r²SCAN on r²SCAN+rVV10 geometries gives a freestanding (111)-oriented monoclinic ZrO2 (P21/c) thin film with a thickness of 6 cation layers (bare, 1 Si_Zr per 49 Å² cell, dopants in the middle layers) (remark: not checked against measurements) a Si dopant formation energy with α-cristobalite as the source and m-ZrO2 as the sink of 2.110 eV per Si and an absolute change in vacuum-level offset upon doping of 0.42 eV.